crystal & space group & system & theory & 3D migration barrier [eV] \\
\hline
Ba3V2O8 & R-3m & Ba migration by the vacancy mechanism, charge: 2, path: the easiest that leads in all three directions & r²SCAN on a learned potential's paths & 2.97 \\
Sr$_{2}$Sb$_{2}$O$_{7}$ weberite & - & O vacancy ($\mathrm{V_{O}}$) diffusion, ion charge: -2, path: the easiest that leads in all three directions & r²SCAN on a learned potential's paths & 0.88 \\
Y$_{8}$Sn$_{5}$Sb & I$\bar{4}$, No. 82 & Y vacancy ($\mathrm{V_{Y}}$) diffusion, path: the easiest that leads in all three directions & r²SCAN on a learned potential's paths & 0.70 \\
alpha-Cu$_{3}$V$_{2}$O$_{8}$ & - & Cu vacancy ($\mathrm{Vac_{Cu}}$) diffusion, ion charge: 2, path: the easiest that leads in all three directions & r²SCAN on a learned potential's paths & 1.49 \\
Zr$_{2}$TaS$_{6}$ & C2/m, No. 12 & S vacancy ($\mathrm{V_{S}}$) diffusion, path: the easiest that leads in all three directions & r²SCAN+rVV10 on a learned potential's paths & 2.10 \\
orthorhombic Fe$_{3}$B & Pnma, No. 62 & Fe vacancy ($\mathrm{V_{Fe}}$) diffusion, path: the easiest that leads in all three directions & r²SCAN on a learned potential's paths & 1.24 \\
LaYO3 & Ibca & O migration by the vacancy mechanism, charge: -2, path: the easiest that leads in all three directions & r²SCAN on a learned potential's paths & 0.87 \\
ZnIn$_{2}$SnO$_{6}$ & R3, No. 146 & O vacancy ($\mathrm{V_{O}}$) diffusion, ion charge: -2, path: the easiest that leads in all three directions & r²SCAN on a learned potential's paths & 1.05 \\
TiTaC$_{2}$ & P4/mmm, No. 123 & C vacancy ($\mathrm{V_{C}}$) diffusion, path: the easiest that leads in all three directions & r²SCAN on a learned potential's paths & 4.56 \\
Sc$_{4}$C$_{3}$ & I$\bar{4}$3d, No. 220 & Sc vacancy ($\mathrm{V_{Sc}}$) diffusion, ion charge: 3, path: the easiest that leads in all three directions & r²SCAN on a learned potential's paths & 0.98 \\
Sr3Ru2O7 & Ccce & O migration by the vacancy mechanism, path: the easiest that leads in all three directions & r²SCAN on a learned potential's paths & 3.15 \\
Ba$_{2}$CrNbS$_{6}$ & C2/m, No. 12 & Ba vacancy ($\mathrm{V_{Ba}}$) diffusion, ion charge: 2, path: the easiest that leads in all three directions & r²SCAN on a learned potential's paths & 2.61 \\
RbS$_{3}$ & P2$_{1}$/c, No. 14 & Rb vacancy ($\mathrm{V_{Rb}}$) diffusion, ion charge: 1, path: the easiest that leads in all three directions & r²SCAN+rVV10 on a learned potential's paths & 0.51 \\
Sr2N & R-3m & Sr migration by the vacancy mechanism, path: the easiest that leads in all three directions & r²SCAN+rVV10 on a learned potential's paths & 2.23 \\
Ni$_{2}$SiO$_{4}$ olivine & - & Ni vacancy ($\mathrm{V_{Ni}}$) diffusion, ion charge: 2, path: the easiest that leads in all three directions & r²SCAN+U on a learned potential's paths & 1.84 \\
Ca5(BO3)3F & Cm & Ca migration by the vacancy mechanism, charge: 2, path: the easiest that leads in all three directions & r²SCAN on a learned potential's paths & 1.29 \\
YScO$_{3}$ & Pnma, No. 62 & O vacancy ($\mathrm{V_{O}}$) diffusion, ion charge: -2, path: the easiest that leads in all three directions & r²SCAN on a learned potential's paths & 0.61 \\
MgPd$_{7}$Cu$_{4}$ & P$\bar{1}$, No. 2 & Pd vacancy ($\mathrm{V_{Pd}}$) diffusion, path: the easiest that leads in all three directions & r²SCAN on a learned potential's paths & 0.85 \\
SrCrO$_{4}$ & P2$_{1}$/c, No. 14 & Sr vacancy ($\mathrm{V_{Sr}}$) diffusion, ion charge: 2, path: the easiest that leads in all three directions & r²SCAN on a learned potential's paths & 1.99 \\
MoAl$_{5}$ & P6$_{3}$22, No. 182 & Al vacancy ($\mathrm{V_{Al}}$) diffusion, path: the easiest that leads in all three directions & r²SCAN on a learned potential's paths & 0.82 \\
Mg2CdTeSe2 & Cmc21 & Se migration by the interstitial mechanism, path: the easiest that leads in all three directions & r²SCAN+rVV10 on a learned potential's paths & 0.51 \\
zinc-blende CdTe & F-43m & Te migration by the interstitial mechanism, path: the easiest that leads in all three directions & r²SCAN+rVV10 on a learned potential's paths & 0.29 \\
YAl & Cmcm, No. 63 & $\mathrm{Al_{i}}$ diffusion, path: the easiest that leads in all three directions & r²SCAN on a learned potential's paths & 1.59 \\
BaRu$_{2}$O$_{6}$ & P$\bar{3}$1m, No. 162 & $\mathrm{Ba_{i}}$ diffusion, ion charge: 2, path: the easiest that leads in all three directions & r²SCAN on a learned potential's paths & 3.53 \\
Hf2Te3 & R-3 & Te migration by the interstitial mechanism, path: the easiest that leads in all three directions & r²SCAN+rVV10 on a learned potential's paths & 1.41 \\
MgRhF$_{6}$ & R$\bar{3}$, No. 148 & F vacancy ($\mathrm{V_{F}}$) diffusion, ion charge: -1, path: the easiest that leads in all three directions & r²SCAN on a learned potential's paths & 1.00 \\
ordered Mg$_{0.8}$Zn$_{0.2}$Cu & P4/mmm, No. 123 & $\mathrm{Cu_{i}}$ diffusion, path: the easiest that leads in all three directions & r²SCAN on a learned potential's paths & 0.72 \\
Cu3AsS4 & Pmn21 & Cu migration by the vacancy mechanism, charge: 1, path: the easiest that leads in all three directions & r²SCAN on a learned potential's paths & 0.86 \\
U$_{3}$TaC$_{4}$ & P2/c, No. 13 & C vacancy ($\mathrm{V_{C}}$) diffusion, path: the easiest that leads in all three directions & r²SCAN on a learned potential's paths & 1.93 \\
alpha-Zn$_{3}$(BO$_{3}$)(PO$_{4}$) & - & Zn vacancy ($\mathrm{V_{Zn}}$) diffusion, ion charge: 2, path: the easiest that leads in all three directions & r²SCAN on a learned potential's paths & 1.15 \\
CaTb$_{5}$Al$_{3}$ & P6$_{3}$/mcm, No. 193 & $\mathrm{Tb_{i}}$ diffusion, path: the easiest that leads in all three directions & r²SCAN on a learned potential's paths & 0.69 \\
PbSnTe$_{2}$ & P4/mmm, No. 123 & Te vacancy ($\mathrm{V_{Te}}$) diffusion, ion charge: -2, path: the easiest that leads in all three directions & r²SCAN+rVV10 on a learned potential's paths & 1.23 \\